First-principles data

r²SCAN+rVV10 predicts that Nb3InBi (space group I4mm) has a volume of 19.9 Å^3/atom.
r²SCAN+rVV10 predicts that NiFeAl₂S₅ (space group Cm) has a volume of 16.8 Å^3/atom.
r2SCAN predicts that BaCa₂O₃ (space group P2₁/m) has a volume of 16.0 Å^3/atom.
r2SCAN gives CaScCF (space group R-3m) a volume of 15.3 Å^3/atom.